Computed values

CCSD(T)//ωB97X-D3(BJ) predicts that the gas-phase dissociative electron attachment e⁻ + GeH2(iBu) → GeH(iBu) + H⁻ (remark: not checked against measurements) has a thermochemical threshold energy at 0 K of 1.67 eV.

ωB97M-V//ωB97X-D3(BJ) predicts that the gas-phase dissociative ionization e⁻ + ZnCl2(NMe3) → ZnCl2 + NMe3⁺ + 2 e⁻ (remark: not checked against measurements) has a thermochemical threshold energy at 0 K of 8.79 eV.

ωB97M-V//ωB97X-D3(BJ) gives the gas-phase dissociative electron attachment e⁻ + ZrCl3I → ZrCl2I⁻ + Cl (remark: not checked against measurements; a ground state's spin is unsure) a thermochemical threshold energy at 0 K of 3.23 eV.

B2GP-PLYP-D3(BJ)//ωB97X-D3(BJ) gives the gas-phase dissociative ionization e⁻ + TeMe → Te⁺ + CH3 + 2 e⁻ (remark: not checked against measurements) a thermochemical threshold energy at 0 K of 11.08 eV.

CCSD(T)//ωB97X-D3(BJ) gives the process e⁻ + BCl$_{2}$(NH$_{3}$) → BCl$_{2}$⁻ + NH$_{3}$ (DEA, gas phase) (remark: not checked against measurements) a thermochemical threshold energy at 0 K of -0.36 eV.

B2GP-PLYP-D3(BJ)//ωB97X-D3(BJ) gives the gas-phase dissociative electron attachment e⁻ + Ti(OiPr)3 → Ti(OiPr)2⁻ + OiPr (remark: not checked against measurements; spin-contaminated) a thermochemical threshold energy at 0 K of 4.33 eV.

B2GP-PLYP-D3(BJ)//ωB97X-D3(BJ) gives the gas-phase ion-pair formation e⁻ + Zn(allyl)2 → Zn(allyl)⁺ + allyl⁻ + e⁻ (remark: not checked against measurements) a thermochemical threshold energy at 0 K of 8.76 eV.

r2SCAN-D4//ωB97X-D3(BJ) gives dissociative electron attachment to gas-phase ZrH producing Zr⁻ and H (remark: not checked against measurements; a ground state's spin is unsure; an atom's spin-orbit lowering may be too small) a thermochemical threshold energy at 0 K of 2.22 eV.

r2SCAN-D4//ωB97X-D3(BJ) predicts that CH$_{3}$⁺ formation from gas-phase CH$_{3}$Cl (e⁻ + CH$_{3}$Cl → CH$_{3}$⁺ + Cl + 2e⁻) has a thermochemical threshold energy at 0 K of 13.54 eV.

B2GP-PLYP-D3(BJ)//ωB97X-D3(BJ) predicts that gas-phase dissociative electron capture by [TiF$_{4}$(py)] producing [TiF$_{4}$]⁻ and neutral pyridine (py: pyridine) (remark: not checked against measurements) has a thermochemical threshold energy at 0 K of -0.73 eV.

r2SCAN-D4//ωB97X-D3(BJ) gives the gas-phase dissociative ionization e⁻ + Ir(dmae)2 → Ir(dmae) + dmae⁺ (rearranged) + 2 e⁻ (dmae: 2-dimethylaminoethoxo) (remark: not checked against measurements) a thermochemical threshold energy at 0 K of 10.81 eV.

B2GP-PLYP-D3(BJ)//ωB97X-D3(BJ) predicts that the gas-phase dissociative electron attachment e⁻ + InCl2(NMe2) → InCl2⁻ + NMe2 (remark: not checked against measurements) has a thermochemical threshold energy at 0 K of -0.94 eV.